DFT results

Task: estimate the HSE06 result for PdCu2Al in #216.
Answer: volume per atom 13.2 Å3/atom